Simulation summary

orthorhombic CrIrO8Sc2 in Cmmm, substitutional chlorine on the oxygen site (Cl(O)) (next to 1 Cr and 2 Sc), 6.25% Cl-doped
functional: LDA
density of electronic states g(E) within roughly 0.4 eV on either side of the Fermi level: 0.526 states/eV per atom
spin polarisation of the electronic states near the Fermi level: 15.80 %
total spin moment per cell: 4.668 μ_B
largest on-site spin moment: 1.627 μ_B